Simulation summary

r2SCAN+rVV10 run on a free-standing (101) film of 6 cation layers cut from tetragonal (P42/nmc) ZrO2, indexed on a 3.6 × 3.6 × 5.2 Å cell, bare, doped with 2 Gd for Zr and 1 O vacancy per 45 Å² cell, dopants in the outermost cation layer (remark: not checked against measurements) finished: solution energy (taking up bixbyite Gd2O3 and giving off monoclinic ZrO2) = -0.738 eV per Gd, change on doping in the vacuum-level step (face near the dopants minus far face) = -0.13 eV
B3LYP-D4/C-PCM run on second transition state in the aqueous cleavage of the Si-N bond of Si(OSiH3)2(NH2)-NHSiH3 (a cluster model of silicon oxynitride) by OH⁻, 3 further explicit waters, etchant at 1 mol/L, associative path; at this point: H transfer finished: Si-N distance (bond to the leaving group) = 1.961 Å, magnitude of the imaginary frequency = 1054 cm-1